Computed values

amorphous InGaZnO_x (In/Ga/Zn molar ratio 2/1/3), Zn atom (bonded to 4 O; 3.30 Å from the defect) at an O vacancy holding one H (charge +1; as H on metal; the missing O was bonded to 1 In and 2 Zn; nearest metals Zn at 1.8 Å, In at 2.0 Å, Zn at 2.6 Å, Zn at 3.4 Å and Zn at 3.4 Å) | r²SCAN (remark: such values missed their lab check; a learned potential made the glass) | ⁶⁷Zn quadrupole coupling C_Q (eQV_zz/h): -28.6 MHz | EFG asymmetry parameter η: 0.47
amorphous InGaZnO4 (cooled at 3 K/ps), Zn atom (bonded to 4 O; 3.39 Å from the defect) at an O vacancy with one H 2.2 Å away (charge -1; as H on metal; the missing O was bonded to 1 In, 1 Ga and 2 Zn; the metals nearest to the vacant site are Ga at 1.7 Å, Zn at 1.8 Å, Zn at 2.3 Å, In at 2.4 Å and Zn at 2.9 Å) | LAK on r2SCAN geometries (remark: such values missed their lab check; a learned potential made the glass; metals trap two of the electrons, and in HSE06 such forms are almost never as stable as charge +1) | ⁶⁷Zn quadrupole coupling C_Q (eQV_zz/h): -24.9 MHz